DFT results

Calculations on Zr2Rh (I4/mmm, no. 139) with r2SCAN yield a formation energy from the elements of -0.59 eV atom⁻¹.
Calculations on ScZr2InN (P4/mmm, no. 123) with r2SCAN yield a formation energy from the elements of -1.07 eV atom⁻¹.
Calculations on RbYSe4 (P4/nbm, no. 125) with r²SCAN+rVV10 yield a formation energy from the elements of -1.37 eV atom⁻¹.
Calculations on WTeSe3I (P-1, no. 2) with r²SCAN+rVV10 yield a formation energy from the elements of -0.29 eV atom⁻¹.
Calculations on K4IrO4 (C2/m, no. 12) with r2SCAN yield a formation energy from the elements of -1.40 eV atom⁻¹.
With r2SCAN, we obtain for HfCr6P4 (P-6m2, no. 187) a formation energy from the elements of -0.56 eV atom⁻¹.
Calculations on La6Au2CO (P2_1/c, no. 14) with r2SCAN yield a formation energy from the elements of -1.06 eV atom⁻¹.
With r2SCAN, we obtain for La5YN4 (C2/m, no. 12) a formation energy from the elements of -1.26 eV atom⁻¹.
Calculations on Sr3PtAu (Cmmm, no. 65) with r2SCAN yield a formation energy from the elements of -0.65 eV atom⁻¹.
With r²SCAN+rVV10, we obtain for C12H16MoO6S4 (P-1) a formation energy from the elements of -0.32 eV atom⁻¹.
Calculations on Sr3La4Te8 (C2/m, no. 12) with r²SCAN+rVV10 yield a formation energy from the elements of -1.89 eV atom⁻¹.
Calculations on Li2B12H12 (P21/c) with r2SCAN yield a formation energy from the elements of -0.35 eV atom⁻¹.